## 4H-silicon carbide (P63mc), titanium in an interstitial position (Ti_{i}), 4H polytype, charge +3, spin 1/2, about Cs symmetry, nucleus: C with 4 Si at 1.84 to 1.89 Å, 3.92 Å from the atom with the most spin
HSE results
principal ¹³C hyperfine value (smallest in size): 9.54 MHz
principal ¹³C hyperfine value (middle in size): 9.59 MHz
principal ¹³C hyperfine value (largest in size): 13.4 MHz
core-polarization part of the isotropic ¹³C hyperfine coupling: -0.92 MHz